Task: estimate the GGA-PBE result for tetragonal Ba₄LaBiSe₄ in P4/nmm.
Answer: magnetic moment per atom 0.00 Bohr magnetons per atom

Task: estimate the r²SCAN+rVV10 result for La2BiO2 in I4/mmm.
Answer: magnetic moment per atom 0.00 Bohr magnetons per atom

Task: estimate the r²SCAN+rVV10 result for alpha-plumbic oxide in Pbcn.
Answer: magnetic moment per atom 0.00 Bohr magnetons per atom

Task: estimate the r²SCAN result for tetragonal Ti₄MoCu in P4/mmm (remark: the magnetic order is undecided).
Answer: magnetic moment per atom 0.17 Bohr magnetons per atom

Task: estimate the r²SCAN result for Co2PdBe2 in I4/mmm (remark: the magnetic order is undecided).
Answer: magnetic moment per atom 0.61 Bohr magnetons per atom

Task: estimate the r²SCAN result for tetragonal Na₂InAlTe₄ in I4̄.
Answer: magnetic moment per atom 0.00 Bohr magnetons per atom

Q: What does r²SCAN+rVV10 give for trigonal MgAl₂Ge₂N₄ in P3̄m1?
A: The magnetic moment per atom is 0.00 Bohr magnetons per atom.

Task: estimate the r²SCAN result for orthorhombic W₂CoNiSi₂ in Ama2.
Answer: magnetic moment per atom 0.14 Bohr magnetons per atom